Simulation summary

Q: What does DFT-r2SCAN give for a Si dangling bond (backed by two Si and one Ge) near the interface of nitrided SiO2 on Si0.75Ge0.25(110) strained to Si (1.0 Å into the Si0.75Ge0.25 from interface 2) (remark: one site in one model; the same calculation in HSE06 failed its lab check on Si and SiC)?
A: The E(0/-1) − E_V, with E_V of Si₀.₇₅Ge₀.₂₅ is 0.43 eV.

Task: estimate the HISS result for interstitial hydrogen near the interface of a HfO₂/SiO₂ stack on Si₀.₇₅Ge₀.₂₅(001) strained to the Si lattice (bottom (001) Si₀.₇₅Ge₀.₂₅/SiO₂ interface #4, site 0.5 Å into Si₀.₇₅Ge₀.₂₅, 1-fold coordinated to Si at q = +1, 1-fold to Si at q = -1) (remark: one site in one model; a metastable level in HSE06; the same calculation in HSE06 missed its lab check).
Answer: E(+1/0) − E_V, with E_V of Si₀.₇₅Ge₀.₂₅ 0.82 eV and E(0/-1) − E_V, with E_V of Si₀.₇₅Ge₀.₂₅ 0.48 eV

Task: estimate the HISS result for a Si vacancy near the interface of pseudomorphic Si0.75Ge0.25 on Si(001) (4.8 Å into the Si0.75Ge0.25 from interface 1, at a site bonded to 4 Si) (remark: one site in one model; one charge is only metastable; the defect moves or rebonds away from this site; includes a wider rearrangement of the stack; the same calculation in HSE06 missed its lab check).
Answer: E(+2/0) − E_V, with E_V of Si₀.₇₅Ge₀.₂₅ -0.03 eV